Calculated properties

Task: estimate the a learned potential result for LiFe2Pd3Al6 in P-3m1 (pair: Fe Li).
Answer: energy cost of the most favorable two-atom site exchange from a machine learning interatomic potential, in cells relaxed by that potential and not by DFT 0.02 eV and E(lowest other ordering) − E(crystal) from an ML potential (ML-relaxed cells without DFT relaxation, smallest cells only unless clearly negative in another) -4 meV/atom